Simulation summary

- BeBO2F [Pna21]: r²SCAN net magnetic moment μ 0.00 μ_B/atom
- Rb2NbOBr5 [I4mm]: r²SCAN net magnetic moment μ 0.00 μ_B/atom
- Ta2CrOs [Fm-3m]: r²SCAN shear modulus of elasticity 129 GPa, Young's modulus 335 GPa
- SrReO3 [Pnma]: r²SCAN net magnetic moment μ 0.60 μ_B/atom
- CaMnS2 [P4/nmm]: r²SCAN mean atomic volume 22.9 A^3/atom
- CuAuIn2Se4 [P-42m]: HSE calculated lowest direct bandgap 1.38 eV
- K6Po2Te [P4/nmm]: r2SCAN+rVV10 net magnetic moment μ 0.00 μ_B/atom
- Sr2NiCoO6 [C2/m]: r²SCAN ΔEf -1.94 eV/atom
- NbI2Br3 [P63/mmc]: HSE calculated lowest direct bandgap 2.16 eV
- RbMo4O12 [C2/m]: r2SCAN+rVV10 shear modulus of elasticity 30 GPa, Young's modulus 76 GPa
- SmZn2Al2 [I4/mmm]: GGA-PBE mean atomic volume 19.0 A^3/atom
- Ni2PdF6 [P-31m]: r2SCAN+rVV10 mean atomic volume 11.7 A^3/atom
- VRuP [P-62m]: r²SCAN net magnetic moment μ 0.00 μ_B/atom
- UPt2Si2 [P4/nmm]: GGA-PBEsol site magnetic moment (max.) 1.99 Bohr magnetons, saturation magnetisation μ_0M_s 0.00 T, absolute spin polarisation at the Fermi level 0.0 %, energy change from FM to the most stable non-FM ordering -9 meV per magnetic atom; vs measured: ordered moment 1.67 μB (for U)
- CsLa2I5 [C2/m]: r2SCAN+rVV10 ΔEf -1.58 eV/atom
- MgRhPdH5 [P4mm]: r²SCAN net magnetic moment μ 0.00 μ_B/atom